| Crystal | Space group | Theory | Result |
|---|---|---|---|
| MgAg₂Au₆ | C2/m, monoclinic | DFT (r2SCAN) | interband contribution to ε2 at 0.5 eV 47; interband contribution to ε2 at 0.75 eV 37; interband contribution to ε2 at 1 eV 20; interband contribution to ε2 at 1.25 eV 12; interband contribution to ε2 at 1.5 eV 9.4; interband contribution to ε2 at 2 eV 4.3 |
| Rb₄Ag₂BiSb | Amm2, orthorhombic | r2SCAN+rVV10 shifted to the HSE06 gap | calculated absorption threshold measured from the band-gap energy 0.50 eV; E_onset (direct absorption, α = 10/μm) 2.28 eV; direct optical absorption coefficient α at λ = 589 nm 1.0 per μm; ideal solar cell efficiency η (thickness L = 0.5 μm, direct absorption) 18.1 % |
| SrMg3Si3 | Cmcm | DFT (r2SCAN) | 3p-projected electron count per Si site in the occupied bands 4.0; occupied Si 3p band centre relative to EF -3.04 eV |
| IrCuGe4 | I4/mcm | DFT (r2SCAN) | resistivity–mean free path product along the worst axis 83.3 ×10⁻¹⁶ Ω m² |
| C15 TaCr₂ | - | DFT (r2SCAN) | real part of the dielectric function at 633 nm 13; ε2 at 633 nm 49 |
| Cs2NaPuF6 | Fm-3m | r2SCAN+U | 5p-projected electron count per Cs site in the occupied bands 5.9; VBM-referenced center of mass of the occupied Cs 5p partial DOS -8.74 eV; 6d-projected electron count per Pu site in the occupied bands 1.0; VBM-referenced center of mass of the occupied Pu 6d partial DOS -5.86 eV; 5f-projected electron count per Pu site in the occupied bands 5.2; VBM-referenced center of mass of the occupied Pu 5f partial DOS -0.37 eV |
| LaPd9Cu3 | C2/m | DFT (r2SCAN) | Drude plasma frequency 3.28 eV; rms band velocity at the Fermi level 3.05 ×10⁵ m/s; electrical resistivity times electron MFP 15.8 ×10⁻¹⁶ Ω m²; lowest free-carrier plasma energy 2.98 eV; ħω_p (max) 3.55 eV; ρλ along the most favorable axis 14.0 ×10⁻¹⁶ Ω m² |
| CoPt₃ | Pmm2, orthorhombic | DFT (r2SCAN) | mean atoms-in-molecules (AIM) charge on Co 0.69 e; mean atoms-in-molecules (AIM) charge on Pt -0.23 e |
| Y₂RhBi | P2₁/m, monoclinic | r2SCAN+rVV10 | elastic constant C46 3.0 GPa |
| In₂V₂O₇ | Cm, monoclinic | r2SCAN+U | saturation magnetization 0.16 T |
| Ca₂GeTe₄ | Pnma, orthorhombic | r2SCAN + spin-orbit coupling | spin-splitting energy ΔE (VB) 0.00 meV; valence-band spin-splitting coefficient α 0.00 eV Å; CB spin splitting 0.00 meV; coefficient α of the linear-in-k spin splitting in the conduction band 0.00 eV Å |
| Ni₄InSb₁₂ | Im3̄, cubic | DFT (r2SCAN) | interband contribution to ε2 at 3 eV 21; interband contribution to ε2 at 5 eV 6.4 |
| Au6Ge2Bi | C2/m | DFT (r2SCAN) | g(EF) 0.35 per eV per atom |
| BaAg₈Zn₄ | I4/mmm, tetragonal | DFT (r2SCAN) | 5p-projected electron count per Ba site in the occupied bands 6.0; occupied Ba 5p band centre relative to EF -13.58 eV; 4d-projected electron count per Ag site in the occupied bands 9.9; occupied Ag 4d band centre relative to EF -5.00 eV; 3d-projected electron count per Zn site in the occupied bands 10; occupied Zn 3d band centre relative to EF -7.64 eV |
| Cs₂MgTiS₄ | Fddd, orthorhombic | hybrid DFT (HSE06) | calculated Eg 3.29 eV |
| NiSnS | Pca2₁, orthorhombic | DFT (r2SCAN) | nickel electric field gradient (Vzz) -2.03 ×10²¹ V/m²; nickel electric field gradient (EFG) asymmetry parameter 0.84; Ni quadrupolar coupling magnitude 7.97 MHz; highest nuclear quadrupole resonance frequency of nickel 4.43 MHz; tin electric field gradient (Vzz) 15.0 ×10²¹ V/m²; tin electric field gradient (EFG) asymmetry parameter 0.33 |
| ScCu₂Ga₂ | Immm, orthorhombic | DFT (r2SCAN) | Cu quadrupolar coupling magnitude 9.55 MHz; highest nuclear quadrupole resonance frequency of copper 4.83 MHz; gallium electric field gradient (Vzz) 7.18 ×10²¹ V/m²; gallium electric field gradient (EFG) asymmetry parameter 0.58; Ga quadrupolar coupling magnitude 29.7 MHz; highest nuclear quadrupole resonance frequency of gallium 15.6 MHz |
| Sr₂SnIrO₆ | P2₁/c, monoclinic | DFT (r2SCAN) | density of states effective mass for electrons 6.9 mₑ; effective DOS Nc (T = 300 K) 4.5e+20 cm^-3; ΔE to next CB (same spin) 0.00 eV; hole effective mass 3.6 mₑ; valence-band density-of-states effective mass 7.6 mₑ; VB effective density of states at 300 K 5.3e+20 cm^-3 |
| WO(P₂O₇) | Pnma, orthorhombic | r2SCAN+rVV10 | tungsten electric field gradient (Vzz) -14.1 ×10²¹ V/m²; tungsten electric field gradient (EFG) asymmetry parameter 0.45 |
| ErRh3Si2 | P6/mmm | DFT (r2SCAN) | cell volume per atom 15.7 Å^3/atom |
| Y₄SnAsTe₂ | P2/m, monoclinic | r2SCAN+rVV10 | bulk modulus 67 GPa |
| Ca5Ge3F | I4/mcm | DFT (r2SCAN) | total magnetic moment per atom 0.10 μB per atom |
| MgPd₅Au₆ | Immm, orthorhombic | DFT (r2SCAN) | mean atoms-in-molecules (AIM) charge on Mg 1.65 e; mean atoms-in-molecules (AIM) charge on Pd -0.03 e; mean atoms-in-molecules (AIM) charge on Au -0.25 e |
| CaPt₂Al₂ | P4/nmm, tetragonal | DFT (r2SCAN) | Drude plasma frequency 4.08 eV; rms band velocity at the Fermi level 4.87 ×10⁵ m/s; electrical resistivity times electron MFP 15.3 ×10⁻¹⁶ Ω m²; lowest free-carrier plasma energy 3.33 eV; ħω_p (max) 4.41 eV; ρλ along the most favorable axis 13.0 ×10⁻¹⁶ Ω m² |
| CuHf₂F₁₁ | C2/c, monoclinic | DFT (r2SCAN) | bulk modulus 64 GPa |
| Pt₆Al₂B | Fm3̄m, cubic | DFT (r2SCAN) | aluminum electric field gradient (Vzz) 0.00 ×10²¹ V/m²; boron electric field gradient (Vzz) 0.00 ×10²¹ V/m² |
| PrNi₂In | Pmma, orthorhombic | DFT (r2SCAN) | real part of the dielectric function at 633 nm -1.9; ε2 at 633 nm 18 |
| C₁₀H₆BrNO₂ | P1̄, triclinic | r2SCAN+rVV10 | electron effective mass m* 3.70 mₑ |
| Ba₅Os₃O₁₅Cl | P6₃cm, hexagonal | DFT (r2SCAN) | VB effective density of states at 300 K 1.1e+21 cm^-3; E(VB) − E(VB−1) in the spin channel of the valence-band maximum 0.00 eV; energy offset to the valence-band maximum of the other spin channel 1.23 eV |
| K₃AgMn₂Cl₈ | P3̄m1, trigonal | r2SCAN+U+rVV10 | density of states effective mass for electrons 0.53 mₑ; effective DOS Nc (T = 300 K) 9.8e+18 cm^-3; ΔE to next CB (same spin) 0.60 eV; hole effective mass 2.8 mₑ; valence-band density-of-states effective mass 5.0 mₑ; VB effective density of states at 300 K 2.8e+20 cm^-3 |
| C₁₉H₁₆BrNO | P2₁, monoclinic | r2SCAN+rVV10 | 2p-projected electron count per N site in the occupied bands 3.5; VBM-referenced center of mass of the occupied N 2p partial DOS -6.02 eV; 4p-projected electron count per Br site in the occupied bands 5.0; VBM-referenced center of mass of the occupied Br 4p partial DOS -3.10 eV |
| BaSn₃S₄ | Cmcm, orthorhombic | r2SCAN+rVV10 | barium electric field gradient (Vzz) -3.89 ×10²¹ V/m²; barium electric field gradient (EFG) asymmetry parameter 0.22; Ba quadrupolar coupling magnitude 22.2 MHz; highest nuclear quadrupole resonance frequency of barium 11.2 MHz |